Simulation summary

r²SCAN+rVV10 gives polar orthorhombic (space group No. 29) Hf$_{0.5}$Zr$_{0.5}$O$_2$ co-substituted with Y (6.25% of cation sites) and Ge (3.12% of cation sites) plus compensating O-site vacancies (1.56% of O sites) (fully relaxed (zero stress), one Zr$_{15}$Hf$_{14}$Y$_2$GeO$_{63}$ SQS realization, single ferroelectric domain, Voigt axes 1 ∥ long lattice vector and 3 ∥ P counted from fluorite) (remark: not checked against measurements) an elastic constant C44 of 74 GPa, an elastic constant C55 of 70 GPa and an elastic constant C66 of 111 GPa. PBEsol predicts that polar orthorhombic (space group No. 29) Hf$_{0.5}$Zr$_{0.5}$O$_2$ co-substituted with Y (6.25% of cation sites) and Ce (3.12% of cation sites) plus compensating O-site vacancies (1.56% of O sites) (fully relaxed (zero stress), one Zr$_{15}$Hf$_{14}$Y$_2$CeO$_{63}$ SQS realization, single ferroelectric domain, Voigt axes 1 ∥ long lattice vector and 3 ∥ P counted from fluorite) (remark: not checked against measurements) has an elastic constant C44 of 78 GPa, an elastic constant C55 of 76 GPa and an elastic constant C66 of 107 GPa. r²SCAN+rVV10 gives polar orthorhombic (Pca21) ZrO2 with Gd on 3.12% of the cation sites, Sc on 3.12% of the cation sites and compensating vacancies on 1.56% of the O sites (stress-free, one quasi-random Zr30GdScO63 cell, single domain, axis 1 the long one and 3 along the polarization as counted from fluorite) (remark: not checked against measurements) an elastic constant C44 of 81 GPa, an elastic constant C55 of 80 GPa and an elastic constant C66 of 113 GPa. HSE06 predicts that Cd-doped polar orthorhombic HfO$_2$ (Pca2₁) with Cd on 9.38% of cation sites and charge-compensating vacancies on 4.69% of O sites (fully relaxed (zero stress), one Hf$_{29}$Cd$_3$O$_{61}$ SQS realization, single ferroelectric domain, Voigt axes 1 ∥ long lattice vector and 3 ∥ P counted from fluorite) (remark: not checked against measurements) has an elastic constant C44 of 78 GPa, an elastic constant C55 of 62 GPa and an elastic constant C66 of 96 GPa. r²SCAN+rVV10 gives Gd-doped polar orthorhombic ZrO$_2$ (Pca2₁) with Gd on 12.5% of cation sites and charge-compensating vacancies on 3.12% of O sites ((001) thin film under 0% epitaxial strain, equal biaxial, one Zr$_{28}$Gd$_4$O$_{62}$ SQS supercell, single-domain, Cartesian 1 along the longest lattice vector of the polar cell, 3 along +P with fluorite as the zero of polarization) (remark: not checked against measurements; a more distorted form of the stress-free polar phase is lower) an elastic constant C44 of 70 GPa, an elastic constant C55 of 66 GPa and an elastic constant C66 of 97 GPa. LDA predicts that polar orthorhombic (Pca21) ZrO2 with Sc on 6.25% of the cation sites and Nb on 6.25% of the cation sites (stress-free, one quasi-random Zr28Sc2Nb2O64 cell, single domain, axis 1 the long one and 3 along the polarization as counted from fluorite) (remark: not checked against measurements) has an elastic constant C44 of 85 GPa, an elastic constant C55 of 92 GPa and an elastic constant C66 of 129 GPa. PBEsol gives polar orthorhombic (Pca21) ZrO2 with Ga on 6.25% of the cation sites and compensating vacancies on 1.56% of the O sites ((001) film at -2% biaxial strain, one quasi-random Zr30Ga2O63 cell, single domain, axis 1 the long one and 3 along the polarization as counted from fluorite) (remark: not checked against measurements) an elastic constant C44 of 68 GPa, an elastic constant C55 of 69 GPa and an elastic constant C66 of 113 GPa. PBEsol gives Ca-doped polar orthorhombic HfO$_2$ (Pca2₁) with Ca on 3.12% of cation sites and charge-compensating vacancies on 1.56% of O sites ((111) thin film under 0% epitaxial strain, equal biaxial, one Hf$_{31}$CaO$_{63}$ SQS supercell, single-domain, Cartesian 1 along the longest lattice vector of the polar cell, 3 along +P with fluorite as the zero of polarization) (remark: not checked against measurements) an elastic constant C44 of 86 GPa, an elastic constant C55 of 84 GPa and an elastic constant C66 of 120 GPa. PBEsol predicts that Pca2₁ ZrO$_2$ with 12.5% Nb on cation sites and 6.25% N on anion sites (fully relaxed (zero stress), one Zr$_{28}$Nb$_4$O$_{60}$N$_4$ SQS realization, single ferroelectric domain, Voigt axes 1 ∥ long lattice vector and 3 ∥ P counted from fluorite) (remark: not checked against measurements) has an elastic constant C44 of 80 GPa, an elastic constant C55 of 84 GPa and an elastic constant C66 of 118 GPa. r²SCAN+rVV10 predicts that the ferroelectric orthorhombic phase of ZrO$_2$ with 12.5% Si on cation sites, the dopants filling neighbouring cation layers perpendicular to [100] one after another (unstressed Zr$_{28}$Si$_4$O$_{64}$ supercell, single-domain, long axis labelled 1, positive 3 along the polarization relative to the fluorite parent phase) (remark: not checked against measurements) has an elastic constant C44 of 82 GPa, an elastic constant C55 of 66 GPa and an elastic constant C66 of 106 GPa. PBEsol gives Be-doped polar orthorhombic HfO$_2$ (Pca2₁) with Be on 3.12% of cation sites and charge-compensating vacancies on 1.56% of O sites ((111) thin film under 0% epitaxial strain, equal biaxial, one Hf$_{31}$BeO$_{63}$ SQS supercell, single-domain, Cartesian 1 along the longest lattice vector of the polar cell, 3 along +P with fluorite as the zero of polarization) (remark: not checked against measurements) an elastic constant C44 of 86 GPa, an elastic constant C55 of 83 GPa and an elastic constant C66 of 121 GPa. LDA gives polar orthorhombic (Pca21) ZrO$_2$ with N on 3.12% of the anion sites and compensating vacancies on 1.56% of the O sites (epitaxial (001) film, 0% in-plane biaxial strain, Zr$_{32}$O$_{61}$N$_2$ supercell, single domain, 1 = long axis, 3 = direction of P with fluorite as reference) (remark: not checked against measurements) an elastic constant C44 of 81 GPa, an elastic constant C55 of 87 GPa and an elastic constant C66 of 119 GPa.